Computed values

r²SCAN predicts that GaAl2N2Sb (I-4m2) has a ρ_0λ along c of 24.76 10⁻¹⁶ Ω m². DD-RSH-CAM gives InAl2P3 (I-4m2) (P = 8 GPa) a calculated electronic band gap of 2.15 eV. PBEsol gives Hg3STe2 (Imm2) a volume per atom of 31.2 Å³ per atom. r2SCAN+D3(BJ)-ATM predicts that W3S5Se (P3m1) has a volume per atom of 18.6 Å³ per atom. optPBE-vdW gives In4AsBi3 (R3m) a volume per atom of 37.9 Å³ per atom. HSE06 gives MoNAs (Cmc2_1) a volume per atom of 12.3 Å³ per atom. MEAM (force field) gives L12 CrNi3 (uniaxially strained by -2% along [001]) a volume per atom of 11.1 Å³ per atom. PBEsol+D3(BJ) gives BaAg2Ga2 (I4/mmm) a volume per atom of 21.7 Å³ per atom. PBE0 gives Ba2MnTeO6 (Fm-3m) (+1.5% biaxial strain in the (001) plane, other dimensions held) (remark: not the ground state) a net magnetic moment μ of 0.50 μB/atom. HSE06 predicts that TaMoIr2 (Pmmm) (remark: doubtful: it includes the strain energy of another functional's geometry) has an E_form of -0.53 eV per atom. rVV10 gives Mg3Zr2 (R-3m) (+1% equibiaxial strain in (0001)) a mean density of states in a window of roughly ±0.2 eV centred on E_F of 0.751 states/eV per atom, a strain energy E_s of 1.622 meV per atom and a half-trace of the in-plane stress tensor (compression negative) of 1.156 GPa. PET-MAD-S 1.6 (machine-learned potential) predicts that ZrCu4Al (F-43m) has a Hill shear modulus of 52.54 GPa, a VRH Young's modulus of 138.4 GPa, a second-order elastic constant C11 of 164.4 GPa, a second-order elastic constant C12 of 107.1 GPa, a second-order elastic constant C44 of 78.85 GPa and a Poisson's ratio (Hill) of 0.317. PET-OMAD-S (machine-learned potential) gives Cu3Al3SiSe8 (P-4) a Hill shear modulus of 26.59 GPa, a VRH Young's modulus of 69.16 GPa, a second-order elastic constant C11 of 79.91 GPa, a second-order elastic constant C12 of 42.08 GPa, a second-order elastic constant C13 of 49.34 GPa and a second-order elastic constant C33 of 79.88 GPa. HSE06 predicts that ZrTi2ZnIn2 (I4/mmm) has a mean density of states in a window of roughly ±0.4 eV centred on E_F of 0.610 states/eV per atom and a maximum zone-centre vibrational frequency of the computational cell of 258.5 cm^-1. HSE06 predicts that La3Zn2Ge (Cmmm) (remark: without LO-TO splitting) has an ω_max(Γ) of 155 cm^-1. HSE06 gives KLaCs2I6 (R3) a calculated minimum direct energy gap of 4.628 eV. DSH predicts that ordered In0.25Al0.75P (Amm2) (P = 6 GPa) has a calculated minimum direct energy gap of 2.159 eV. mBEEF gives TiTa2Nb5 (I4/mmm) (keeping the TiTa2W5 lattice) a mean density of states in a window of roughly ±0.2 eV centred on E_F of 1.307 states/eV per atom. PBEsol predicts that Ca2ZnO3 (Cc) has an E_form of -2.35 eV per atom. vdW-DF-cx gives CoNiAgIr (Pmm2) (uniaxially strained by -0.5% along [010]) a net magnetic moment μ of 0.67 μB/atom. r²SCAN predicts that NbTi2C2N (Amm2) has a mean density of states in a window of roughly ±0.2 eV centred on E_F of 0.818 states/eV per atom. PBEsol predicts that Rb2PdO2 (Immm) has an E_form of -1.04 eV per atom. PET-OMat-S (machine-learned potential) predicts that In2BP3 (I-4m2) has a B_0 of 79 GPa. SevenNet-0 (machine-learned potential) gives CoFeO3 (R3c) (keeping the TiFeO3 lattice) a lowest q = 0 optical phonon frequency ν_opt (minus sign if imaginary) of 53.98 cm^-1.